Computed values

[RPBE] diffusion of the pair of substitutional S and a vacancy on Si sites along the Σ3 (111)[1-10] symmetric tilt grain boundary in fluorite NiSi2 (remark: not checked against measurements): Em along [11̄0] = 1.42 eV, Em along [112̄] = 1.42 eV, lowest-direction migration energy relative to bulk = 0.06 eV, migration barrier in the easiest direction minus the bulk's, plus the segregation energy = -0.24 eV
[optB86b-vdW on r2SCAN geometries] TaB2 [P6/mmm], Sb migration by the vacancy mechanism, on Ta's site, paired with a vacancy of Ta (remark: not checked against measurements; activation energies built on it missed their lab check): Em in the (001) plane = 5.46 eV, upper-bound activation energy for migration in three dimensions = 7.55 eV, energy of the highest solute–vacancy exchange transition state above the lowest-energy solute–vacancy pair = 1.87 eV